First-principles data

Compound  Case  Theory  Remark  ¹⁷O isotropic hyperfine coupling constant [MHz]  ¹⁷O dipolar hyperfine coupling T (A∥ = a_iso + 2T) [MHz]  ¹⁷O quadrupolar coupling constant C_Q [MHz]  ∫(ρ↑ − ρ↓) dV over the atom's Voronoi cell [electrons]
m-ZrO₂  yttrium-for-zirconium substitution (Y_Zr), charge 0, spin 1/2, about C1 symmetry, nucleus: O with 3 Zr at 2.05 to 2.17 Å, 2.77 Å from the atom with the most spin  DD-PBE0 on HSE06 geometries  a lower, rearranged state exists  -9.53  -10.8  -1.42  0.063